DFT results

compound & space group & case & expt. & theory & remark & result \\
\hline
anti-CdCl2-type cesium monoxide & - & (11-20) surface plane, 8.2 Å film & Cs2O (R-3m): electron affinity 0.6 eV (approximate) & r2SCAN meta-GGA & - & electron affinity 0.95 eV \\
Au$_3$Ag$_2$Sr & Cmmm & - & - & DFT (PBE) & - & density of states within about 0.4 eV of the Fermi level 0.359 states/eV per atom; energy of mixing from SrAg5 and SrAu5 in the P6/mmm structure -44.40 meV/atom \\
AlGaInAs$_3$ & Cm & neutral As vacancy (VAs) (next to 2 Al, 1 Ga and 1 In), 36-atom cell & - & PBEsol0 & - & calculated gap between filled and empty levels 1.048 eV; largest spin moment on one atom 0.164 μB \\
B20 cobalt monosilicide & P2$_1$3 & neutral interstitial N atom (N$_{\mathrm{i}}$), 32-atom cell & - & DFT (PBEsol) & - & largest shift of a host atom 0.394 Å \\
ScYN$_2$ & C2/m & - & - & DFT (PBE) & - & calculated gap between filled and empty levels 0.119 eV \\
BN & F-43m & (110) surface, 7.7 Å film & - & MS2 & doubtful: it includes the strain energy of another functional's geometry & surface energy 3.07 J/m² \\
AlCu & P4/mmm & (110) surface, 11.8 Å film & - & DFT (PBE) & - & density of states within about 0.2 eV of the Fermi level 0.335 states/eV per atom \\
SiO2 & P6322 & neutral O vacancy (site 1 of 2), 36-atom cell, Si-rich & - & PET-OMAD-S (machine-learned potential) & - & defect formation energy 0.90 eV \\
NaLiIn2Te4 & I422 & - & - & DFT (PBE) & - & calculated band gap 0.49 eV \\
SnMn$_3$ & P6$_3$/mmc & (0001) surface plane, 4.3 Å film & - & DFT (PBE) & - & mean distance to the nearest neighbour 2.642 Å; distance between the film's outermost nuclei 2.973 Å; shortest distance between two atoms 2.601 Å \\
MgS & P63mc & (10-10) surface, 3.5 Å film & - & r2SCAN+rVV10 & doubtful: it includes the strain energy of another functional's geometry & surface energy 0.91 J/m² \\
Ni$_2$PtCoFe$_4$ & P4/mmm & Ga at the Ni position (GaNi) (next to 8 Fe and 4 Pt), 1 in 8 & - & DFT-LDA & doubtful: it includes the strain energy of another functional's geometry & substitution energy -0.63 eV \\